{"formula": "Mg-substituted wurtzite GaN, 12.5% on cation sites, with 4.17% of N sites vacant to compensate", "case": "stress-free, one quasi-random Ga42Mg6N46 cell, lowest unconstrained path found for polarization reversal in 48 formula units", "xc": "r2SCAN+rVV10", "volume per cation site (at the transition state) [Å³]": 23.76, "c/a ratio (at the transition state)": 1.639, "calculated band gap (at the transition state) [eV]": 0.78}
{"formula": "wurtzite AlN with Gd on 8.33% of the cation sites", "case": "(0001) film at -3% biaxial strain, one quasi-random Al44Gd4N48 cell, lowest unconstrained path found for polarization reversal in 48 formula units", "xc": "r2SCAN+rVV10", "remark": "4f levels left out", "volume per cation site (at the transition state) [Å³]": 21.48, "c/a ratio (at the transition state)": 1.709, "calculated band gap (at the transition state) [eV]": 3.81}
{"formula": "polar orthorhombic (Pca21) Hf0.5Zr0.5O2 with Gd on 6.25% of the cation sites and compensating vacancies on 1.56% of the O sites", "case": "clamped to the polar phase's (111) plane at +2% biaxial strain, in its own lowest orientation, one quasi-random Hf15Zr15Gd2O63 cell", "xc": "r2SCAN+rVV10", "volume per cation site [Å³]": 34.69, "mean in-plane stress (positive if tensile) [GPa]": 6.3}
{"formula": "polar orthorhombic (Pca21) Hf0.5Zr0.5O2 with Lu on 6.25% of the cation sites and compensating vacancies on 1.56% of the O sites", "case": "(111) film at +2% biaxial strain, one quasi-random Hf15Zr15Lu2O63 cell", "xc": "r2SCAN+rVV10", "volume per cation site [Å³]": 34.50, "mean polar displacement of the anions from their fluorite sites [Å]": 0.250, "mean in-plane stress (positive if tensile) [GPa]": 6.4}